Task: estimate the transition-state theory on r²SCAN+rVV10 result for bis(ethylcyclopentadienyl)ruthenium adsorbed on a full inhibitor layer of trimethoxy(propyl)silane (bound by Si(nPr)(OMe)3 + H* → SiC5H13O2* + CH4O; 2.0 per nm²), less one molecule per cell, on amorphous WO3 with 4.1 OH/nm² (model of the native oxide on W) (supercell area 1.46 nm², p_gas = 10 Pa) (remark: not checked against measurements; one patch of a glass that a learned potential made; with estimated vibrations).
Answer: log10 of the equilibrium fractional coverage by the intact molecule, ignoring reactions (250 °C) -5.2